HSE06 predicts that GaAgP2Se6 [P-31c, no. 163] has an electronic permittivity of 7.73, a refractive index of 2.78, a birefringence of 0.678, a reflectance below the gap of 0.222 and an electronic polarisability of 38.9 Å³ per formula unit. r2SCAN gives WO3 [P21/c, no. 14] an electronic permittivity of 5.35, an ionic permittivity of 30.1, a refractive index of 2.31, a birefringence of 0.302, a reflectance below the gap of 0.157 and an electronic polarisability of 7.51 Å³ per formula unit. Measurements on WO3 (amorphous) find a refractive index of 2.5 (film, at 500 nm, effective index, CVD at 200 C on Si(111), as-deposited, possibly off-stoichiometric, ellipsometry). Measurements on WO3 (phase not stated) find an electronic permittivity of 5 (298 K, evaporated film). r2SCAN gives ThLa2S5 [Pnma, no. 62] an electronic permittivity of 7.12, an ionic permittivity of 12.8, a refractive index of 2.67, a birefringence of 0.029, a reflectance below the gap of 0.207 and an electronic polarisability of 31.3 Å³ per formula unit. HSE06 gives olivine-type MgCaGeO4 an electronic permittivity of 2.87, a refractive index of 1.69, a birefringence of 0.044, a reflectance below the gap of 0.066 and an electronic polarisability of 8.21 Å³ per formula unit. HSE06 gives Au3BiO6 [C2/m, no. 12] an electronic permittivity of 6.53, a refractive index of 2.55, a birefringence of 0.670, a reflectance below the gap of 0.191 and an electronic polarisability of 22.6 Å³ per formula unit. r²SCAN and r²SCAN+rVV10 predicts that YKS2 [R-3m, no. 166] has an electronic permittivity of 4.46, an ionic permittivity of 6.14, a refractive index of 2.11, a birefringence of 0.244, a reflectance below the gap of 0.128 and an electronic polarisability of 13.0 Å³ per formula unit. r²SCAN and r²SCAN+rVV10 predicts that PbS2 [Pa-3, no. 205] (remark: has imaginary modes) has an electronic permittivity of 8.77, a refractive index of 2.96, a birefringence of 0.000, a reflectance below the gap of 0.245, an electronic polarisability of 14.1 Å³ per formula unit and a highest polar longitudinal frequency of 189 cm-1. r2SCAN gives CaP2N4 [Cc, no. 9] an electronic permittivity of 4.17, an ionic permittivity of 7.03, a refractive index of 2.04, a birefringence of 0.035, a reflectance below the gap of 0.117 and an electronic polarisability of 10.0 Å³ per formula unit. HSE06 predicts that Mg2O5S [C2/m, no. 12] has an electronic permittivity of 2.34, a refractive index of 1.53, a birefringence of 0.025, a reflectance below the gap of 0.044 and an electronic polarisability of 7.42 Å³ per formula unit. r2SCAN predicts that Al2CO [Pna21, no. 33] has an electronic permittivity of 4.92, an ionic permittivity of 5.86, a refractive index of 2.22, a birefringence of 0.056, a reflectance below the gap of 0.143 and an electronic polarisability of 6.02 Å³ per formula unit. In experiments on Al2CO (hexagonal, P63mc), the refractive index is 2.11 (at 589 nm, in the basal plane). r²SCAN and HSE06 gives NiCa2N2 [I4/mmm, no. 139] an electronic permittivity of 5.86, an ionic permittivity of 8.69, a refractive index of 2.42, a birefringence of 0.472, a reflectance below the gap of 0.172 and an electronic polarisability of 11.3 Å³ per formula unit. r²SCAN+U and HSE06 gives V2ScO6 [Cm, no. 8] an electronic permittivity of 5.07, an ionic permittivity of 73.1, a refractive index of 2.25, a birefringence of 0.258, a reflectance below the gap of 0.148 and an electronic polarisability of 13.9 Å³ per formula unit. HSE06 predicts that SrPtP2O8 [C2/m, no. 12] has an electronic permittivity of 3.33, a refractive index of 1.82, a birefringence of 0.095, a reflectance below the gap of 0.085 and an electronic polarisability of 15.9 Å³ per formula unit. HSE06 predicts that KBO2 [R-3c, no. 167] has an electronic permittivity of 2.27, a refractive index of 1.51, a birefringence of 0.103, a reflectance below the gap of 0.041 and an electronic polarisability of 4.03 Å³ per formula unit. When it is measured, the refractive index is 1.526 (hexagonal, at 589 nm, in the basal plane). r²SCAN and PBEsol+U predicts that spinel Sc2MnS4 has an electronic permittivity of 7.26, an ionic permittivity of 8.08, a refractive index of 2.69, a birefringence of 0.000, a reflectance below the gap of 0.210 and an electronic polarisability of 24.1 Å³ per formula unit. r²SCAN+U and HSE06 predicts that CaCrO5As [C2/c, no. 15] has an electronic permittivity of 3.66, an ionic permittivity of 6.99, a refractive index of 1.91, a birefringence of 0.155, a reflectance below the gap of 0.098 and an electronic polarisability of 10.7 Å³ per formula unit.